Crystal & Symmetry & Case & Theory & Remark & Result \\
\hline
hafnium dioxide & Pca21, No. 29 & W-for-Hf substitution, charge +1, spin 1/2, about C1 symmetry, nucleus: O with 1 W at 1.93 Å and 2 Hf at 2.21 to 2.22 Å, 1.93 Å from the atom with the most spin & r2SCAN on HSE06 geometries & the electron may be partly the host's own; in a test radical the isotropic part was over 25% off the all-electron value & ¹⁷O A_iso -5.31 MHz; A_dip(¹⁷O) (A∥ = A_iso + 2A_dip) -9.33 MHz \\
tetragonal rutile stannic oxide & - & Cr-for-Sn substitution, charge -1, spin 3/2, about D2h symmetry, nucleus: O with 3 Sn at 2.06 to 2.07 Å, 4.27 Å from the atom with the most spin, mean of 8 alike & PBEsol on HSE06 geometries & not a gapped ground state in this method & ¹⁷O A_iso -3.65 MHz; A_dip(¹⁷O) (A∥ = A_iso + 2A_dip) -0.14 MHz; ¹⁷O C_Q 6.47 MHz; site spin magnetisation (Voronoi-cell integration) 0.003 electrons \\